Computed values

crystal, case, functional, remark, result
clean (110) surface of RuAl, "Co atom (in C10H9Co2O4; bonded to 4 C and Co, and to 2 Al and 2 Ru of the surface) of reacted dicobalt hexacarbonyl tert-butylacetylene (split into C10H9Co2O4 (on Al and Ru), 2 × CO (on Ru) and H (on Ru)), adsorbed at an areal density of 1.00/nm²", RPBE ΔSCF on r2SCAN+rVV10 geometries, not checked against measurements; other products may be lower; less sure for a transition metal in a compound, "core-level Co 2p3/2 binding-energy shift (relative to Co bonded to 5 C and Co in gaseous CCTBA, after adding the adsorbate-free surface's work function) -3.10 eV"
bare (0001)-oriented cobalt surface, "surface Co atom (bonded to 9 Co, and to Mo of the adsorbate; 0.2 Å below the adsorbate-free surface's top heavy atom) beside the adsorbed product of the step MoF6 → MoF5* + F*, adsorbed at an areal density of 1.19/nm²", PBEsol ΔSCF on r2SCAN+rVV10 geometries, "its lab check passed, but had no case like this; the product may have lower forms; about the mean of a spin-split line", Co 2p3/2 binding energy shift relative to the substrate peak -0.12 eV